tetragonal ordered HfGe₀.₅Si₀.₅O₄ [I-4m2] by MACE-MPA-0 (machine-learned potential) => cell volume per atom 11 Å³ per atom
Sn2CO6 [C222], at 3 GPa by PBE => longest C bond length in the first coordination shell 1.389 angstrom, (V − V_0)/V_0 -5.192 %
orthorhombic Al₅Ta₃ [Pmmm] by r2SCAN => electronic density of states near the Fermi level (within about 0.2 eV) 0.453 states/eV per atom
HfZrSi2O8 [I-4m2], +3% biaxial strain in the (001) plane, other dimensions held by optB88-vdW => calculated smallest valence-to-conduction band gap at the same k-point 4.534 eV
CdSnO2 [P4/nmm] by PBEsol => calculated energy band gap 0.0 eV
monoclinic NbTaScYO₈ [P2], ε = -3.6% along [001], all other strain components zero by PBEsol => calculated energy band gap 3.6 eV
ZrS2, sheet, +4.8% uniaxial strain in its plane, at right angles to a shortest lattice vector by MACE-MPA-0 (machine-learned potential) (remark: without LO-TO splitting) => highest phonon wavenumber at q = 0 (without LO–TO splitting) 301 cm⁻¹
tetragonal ordered Ge₀.₅Si₂.₅N₄ [I-4] by HSE06@PBE => calculated smallest valence-to-conduction band gap at the same k-point 5.369 eV